Simulation summary

F on O's site in wurtzite BeO (P63mc) (net spin 1 μB at charge -2 and 0 μB at charge -3, in a metastable form at charge -3) was studied in HSE06 (remark: one charge is never the lowest (negative U); such barriers missed their lab check, and real ones can be far lower), where its height of the crossing point above the initial-state minimum in the configuration coordinate diagram, electron capture at q = -2 equals 0.24 eV and its Marcus-theory energy barrier to electron capture, initial charge -2 equals 0.17 eV. Within r²SCAN, an Os dopant on an In site in bixbyite diindium trioxide (on In bonded to 6 O at 2.18 Å on average, magnetization 2 μB per cell at charge +3 and 3 μB per cell at charge +2, not the lowest-energy form at charge +3) (remark: one charge would lose its carrier to a band; from an extrapolated curve; such barriers missed their lab check, and real ones can be far lower) is found to have a height of the crossing point above the initial-state minimum in the configuration coordinate diagram, electron capture at q = +3 of 0.35 eV and a Marcus-theory energy barrier to electron capture, initial charge +3 of 0.49 eV.